Q: What does r²SCAN give for Mg2HfSn3I14(001) in P1?
A: The E_surf is 0.02 J m⁻².

Q: What does r²SCAN give for ScCo2B2(105) in I4/mmm (without spin polarization)?
A: The E_surf is 2.46 J m⁻².

Q: What does r²SCAN+rVV10 give for PbHf2O6(101) in P42/mnm?
A: The E_surf is 1.61 J m⁻².

Task: estimate the r²SCAN result for NbPtAl(10-12) in P63/mmc.
Answer: E_surf 1.81 J m⁻²

Q: What does GGA-PBEsol give for Ti5Ga2(100) in Imma?
A: The E_surf is 2.03 J m⁻².

Task: estimate the r²SCAN result for TlAg47S24(110) in Amm2.
Answer: E_surf 0.43 J m⁻²

Task: estimate the r²SCAN result for Cs2PtI6(511) in Fm-3m.
Answer: E_surf 0.15 J m⁻²

Task: estimate the r²SCAN+rVV10 result for the (20-23) surface of BaCuSi in P63/mmc.
Answer: E_surf 0.88 J m⁻²

Task: estimate the r²SCAN result for the (11-20) surface of La2Ti3O9 in P-3c1.
Answer: E_surf 1.17 J m⁻²

Q: What does r²SCAN give for the (010) surface of Na14Cd3Sb4O20 in P-1 (remark: may be polar)?
A: The E_surf is 0.88 J m⁻².

Task: estimate the r²SCAN result for BiIn2O3F3(010) in P21/c.
Answer: E_surf 0.56 J m⁻²

Q: What does r²SCAN give for B2 VMn(221)?
A: The E_surf is 2.52 J m⁻².

Task: estimate the r²SCAN result for LiBaLaMoO6(11-20) in R3.
Answer: E_surf 0.78 J m⁻²

Task: estimate the r²SCAN result for chalcopyrite BeGeAs2(213) (remark: may be polar).
Answer: E_surf 1.06 J m⁻²

Q: What does r²SCAN give for the (310) surface of Y2CrB6 in Pbam?
A: The E_surf is 2.66 J m⁻².

Q: What does r²SCAN+U give for Ti2TaO6(100) in C2/m?
A: The E_surf is 1.26 J m⁻².